First-principles data

1. cubic La<sub>2</sub>Hf<sub>2</sub>O<sub>7</sub>(110) covered by orthorhombic Zr<sub>2</sub>Se(100): r²SCAN+rVV10 shortest interfacial contact distance 2.03 angstrom, interfacial dipole shift 1.30 eV
2. SiC(111)B (F-43m) on top of cubic GaN(111)A, lattice match 3: r²SCAN+rVV10 with dielectric-dependent hybrid r²SCAN band edges (remark: not checked against measurements) ΔE<sub>v</sub> (SiC relative to GaN) 0.22 eV, ΔE<sub>c</sub> (SiC relative to GaN) -0.67 eV; vs expt.: the interface of SiC with GaN: valence band offset = 1.02 eV (in size, on 6H-SiC, type-II), conduction band offset = 0.62 eV (in size, on 6H-SiC, type-II)
3. C-terminated Ti<sub>3</sub>AlC(111)–La(111) interface: r²SCAN+rVV10 reversible work per unit area to separate the interface into two free surfaces 2.95 J/m^2, work of adhesion (limited to the metal's work of cohesion) 1.70 J/m^2, wetting angle 0 degrees, equilibrium interfacial distance d<sub>0</sub> 1.59 angstrom
4. 4H-SiC channel with a Si<sub>0.6</sub>Be<sub>0.4</sub>O<sub>0.97</sub>N<sub>0.42</sub> dielectric: r²SCAN (remark: a learned potential made the glass) insulator density 2.422 g/cm³, insulator ε<sub>∞</sub> 2.725
5. tetragonal BaTiO<sub>3</sub>(110) covered by cubic Co<sub>2</sub>MnGa(110): r²SCAN+rVV10 (remark: this method failed a lab check: work of separation) work per unit area to separate the interface into two free surfaces 1.37 J/m^2
6. P6/mmm ThIr5(0001) on Pnma GeSe(100): r²SCAN+rVV10 (remark: this method failed a lab check: work of separation) work per unit area to separate the interface into two free surfaces 2.51 J/m^2
7. LaInO<sub>3</sub>(001)–Sb(0001) interface: r²SCAN+rVV10 equilibrium interfacial distance d<sub>0</sub> 2.00 angstrom
8. F-43m AlP(110) on C2/m Zn2V2O7(021): r²SCAN+rVV10 work per unit area to separate the interface into two free surfaces 1.60 J/m^2, shortest interfacial contact distance 1.74 angstrom, interfacial dipole shift -0.44 eV
9. ZrN(110)–Cr(110) interface: r²SCAN+rVV10 reversible work per unit area to separate the interface into two free surfaces 4.05 J/m^2, work of adhesion (limited to the metal's work of cohesion) 4.05 J/m^2, wetting angle 73 degrees, equilibrium interfacial distance d<sub>0</sub> 2.14 angstrom
10. baddeleyite-type HfO<sub>2</sub>(111)–Ir(001) interface: r²SCAN+rVV10 with HSE06 band edges n-SBH 2.33 eV
11. zinc-blende BeTe(110) on top of tetragonal ZnSnAs<sub>2</sub>(110), lattice match 4: r²SCAN+rVV10 with dielectric-dependent hybrid r²SCAN band edges (remark: this method missed its lab check) ΔE<sub>v</sub> (BeTe relative to ZnSnAs<sub>2</sub>) -0.69 eV, ΔE<sub>c</sub> (BeTe relative to ZnSnAs<sub>2</sub>) 1.41 eV
12. NiSi(101)/Si(111) interface: HSE06 (remark: an idealized interface; the same calculation in r2SCAN failed its lab check) electron barrier height 0.52 eV, φ<sub>B</sub>,p 0.64 eV
13. In<sub>x</sub>Al<sub>1−x</sub>P (x = 0.3125)/Zn<sub>0.25</sub>Mg<sub>0.75</sub>S<sub>0.875</sub>Te<sub>0.125</sub> heterojunction, strained to Ge (110): HSE06 with spin–orbit coupling ΔE<sub>v</sub> (In<sub>0.3125</sub>Al<sub>0.6875</sub>P relative to Zn<sub>0.25</sub>Mg<sub>0.75</sub>S<sub>0.875</sub>Te<sub>0.125</sub>) 0.790 eV, calculated band gap E<sub>g</sub> of In<sub>0.3125</sub>Al<sub>0.6875</sub>P 2.173 eV, calculated band gap E<sub>g</sub> of Zn<sub>0.25</sub>Mg<sub>0.75</sub>S<sub>0.875</sub>Te<sub>0.125</sub> 3.186 eV
14. InAs/Al<sub>0.0625</sub>Ga<sub>0.9375</sub>As<sub>0.0625</sub>Sb<sub>0.9375</sub> heterojunction, strained to GaSb (001): HSE06 with spin–orbit coupling ΔE<sub>c</sub> (Al<sub>0.0625</sub>Ga<sub>0.9375</sub>As<sub>0.0625</sub>Sb<sub>0.9375</sub> relative to InAs) 0.819 eV, ΔE<sub>v</sub> (InAs relative to Al<sub>0.0625</sub>Ga<sub>0.9375</sub>As<sub>0.0625</sub>Sb<sub>0.9375</sub>) -0.519 eV, calculated band gap E<sub>g</sub> of InAs 0.263 eV, calculated band gap E<sub>g</sub> of Al<sub>0.0625</sub>Ga<sub>0.9375</sub>As<sub>0.0625</sub>Sb<sub>0.9375</sub> 0.563 eV
15. P41212 SiO2(001) on Im-3m Mo(100): r²SCAN+rVV10 (remark: an idealized interface; this method failed its lab check) static (relaxed-ion) inverse interfacial capacitance -2.1 m²/F, relaxed-ion EOT penalty -0.7 angstrom
16. Ca<sub>x</sub>Pb<sub>1−x</sub>HfO<sub>3</sub> (x = 0.5)/LaScO<sub>3</sub> heterojunction, strained to Ca<sub>0.5</sub>Pb<sub>0.5</sub>HfO<sub>3</sub> (001): a dielectric-dependent hybrid with spin–orbit coupling (remark: this method failed a lab check: barrier for electrons) ΔE<sub>c</sub> (LaScO<sub>3</sub> relative to Ca<sub>0.5</sub>Pb<sub>0.5</sub>HfO<sub>3</sub>) 0.758 eV
17. sulvanite-type Cu<sub>3</sub>TaTe<sub>4</sub>(110) on top of rhombohedral RbTmO<sub>2</sub>(0001): r²SCAN+rVV10 with HSE06 band edges (remark: 4f levels left out) ΔE<sub>v</sub> (Cu<sub>3</sub>TaTe<sub>4</sub> relative to RbTmO<sub>2</sub>) -0.53 eV, ΔE<sub>c</sub> (Cu<sub>3</sub>TaTe<sub>4</sub> relative to RbTmO<sub>2</sub>) -4.02 eV
18. I-42d CdSnP2(110) on F-43m BeTe(110): r²SCAN+rVV10 (remark: not checked against measurements) ΔE<sub>v</sub> (CdSnP<sub>2</sub> relative to BeTe) -0.17 eV, ΔE<sub>c</sub> (CdSnP<sub>2</sub> relative to BeTe) -1.36 eV
19. R-3m Bi(01-12) on Ia-3 Lu2O3(100): r²SCAN+rVV10 (remark: this method failed a lab check: work of separation) work per unit area to separate the interface into two free surfaces 0.96 J/m^2
20. hexagonal Si<sub>3</sub>N<sub>4</sub>(10-10) covered by hexagonal Zr<sub>5</sub>Si<sub>3</sub>(10-10): r²SCAN+rVV10 (remark: this method failed a lab check: work of separation) work per unit area to separate the interface into two free surfaces 4.09 J/m^2
21. tetragonal Nb<sub>5</sub>Se<sub>4</sub>(110) covered by rutile RuO<sub>2</sub>(101): r²SCAN+rVV10 work per unit area to separate the interface into two free surfaces 1.75 J/m^2, shortest interfacial contact distance 1.94 angstrom, CPD 1.62 eV
22. P-6m2 NbN(10-11) on R-3m Bi4Se3(0001): r²SCAN+rVV10 work per unit area to separate the interface into two free surfaces 2.60 J/m^2, shortest interfacial contact distance 2.58 angstrom, CPD -0.83 eV
23. orthorhombic TiSi(001) covered by Td-TaIrTe<sub>4</sub>(001): r²SCAN+rVV10 work per unit area to separate the interface into two free surfaces 0.89 J/m^2, shortest interfacial contact distance 2.62 angstrom, CPD 0.59 eV
24. NiAl(110) on CdF2(111) (fluorite structure): r²SCAN+rVV10 equilibrium interfacial distance d<sub>0</sub> 1.73 angstrom